- CdO₂Pb (space group P4mm, No. 99): rev-vdW-DF2 ΔH_f -1.03 eV atom⁻¹
- BaHf₂O₆Sr (space group Fm3̄m, No. 225), at 7.5 GPa: MACE-MPA-0 (machine-learned potential) atomic volume 13.9 Å³/atom
- GdTl9Se2Te4 (space group I4/m): PBE+U a 9.062 angstrom, lattice parameter c 13.30 angstrom
- gold(I) chloride, two-dimensional structure: DFT-LDA m_e* 2.75 m₀
- NbSnS2Se2 (space group P3m1): rev-vdW-DF2 a 3.597 angstrom, lattice parameter c 12.19 angstrom, mass density 5.272 g/cm³, average nearest-neighbor distance 2.583 angstrom, smallest first-neighbour distance of sulfur 2.516 angstrom, first-shell S bond distance (max.) 2.577 angstrom
- AgAl3 (space group P-6m2): PET-MAD-S 1.6 (machine-learned potential) atomic volume 16.3 Å³/atom
- Sr2ZrTiO6 (space group I4/m): optB86b-vdW (remark: doubtful: it includes the strain energy of another functional's geometry) relative energy vs. the P4/mmm polymorph -35.92 meV/atom
- AlBGaN₃ (space group P3m1, No. 156): PET-MAD-S 1.6 (machine-learned potential) ΔH_f -0.90 eV atom⁻¹
- BiIn₂Sb (space group R3m, No. 160), +0.8% biaxial strain in the (0001) plane: GGA-PBEsol a 4.720 angstrom, lattice parameter c 22.79 angstrom, mass density 6.349 g/cm³, average nearest-neighbor distance 2.856 angstrom, smallest first-neighbour distance of bismuth 2.896 angstrom, first-shell Bi bond distance (max.) 2.906 angstrom
- BrCsF (space group I4/mmm, No. 139), +0.75% biaxial strain in the (001) plane: GGA-PBEsol energy relative to the unstrained structure 0.153 meV/atom, mean biaxial stress (tension positive) 0.242 GPa
- RuRhAg2 (space group P4/mmm): PET-OMat-S (machine-learned potential) (remark: without LO-TO splitting) top zone-centre optical mode 199 cm^-1
- full-Heusler Co₂GaMn: MACE-MPA-0 (machine-learned potential) polycrystalline shear modulus in the Voigt-Reuss-Hill approximation 93.36 GPa, VRH-averaged elastic modulus E 236.9 GPa, c11 234.0 GPa, c12 138.8 GPa, c44 146.2 GPa, Poisson's ratio (Voigt–Reuss–Hill average) 0.269